[PBEsol on rescaled r²SCAN geometries] PTa (I4₁md), suspended (001)-oriented film, 0.57 nm in thickness,, non-symmetric slab, 4 layers of atoms, tantalum-terminated upper face decorated with ordered oxygen adatoms at an areal density of 9 nm⁻² (remark: not checked against measurements): adsorption energy per O atom relative to ½ O₂ (negative = bound, no ZPE) = -4.74 eV
[r2SCAN] NbP (I41md), free-standing 0.66 nm thick (112) film, 6 atomic layers, unlike faces with the top one Nb-terminated, with 3.4 O atoms/nm² adsorbed in an ordered layer on the top face (remark: not checked against measurements; for the clean film: magnetic here, unlike the bulk, perhaps spuriously): adsorption energy per O atom relative to ½ O₂ (negative = bound, no ZPE) = -4.15 eV